First-principles data

- polar orthorhombic (Pca21) HfO2 with Gd on 12.5% of the cation sites, Ti on 6.25% of the cation sites and compensating vacancies on 3.12% of the O sites, stress-free, one quasi-random Hf26Gd4Ti2O62 cell, single domain, axis 1 the long one and 3 along the polarization as counted from fluorite: DFT (LDA) (remark: not checked against measurements; the polar phase is strongly distorted) piezoelectric coefficient e33 -0.69 C/m², piezoelectric coefficient e31 -0.37 C/m², piezoelectric coefficient e32 -0.53 C/m², piezoelectric coefficient e15 0.11 C/m², piezoelectric coefficient e24 0.75 C/m²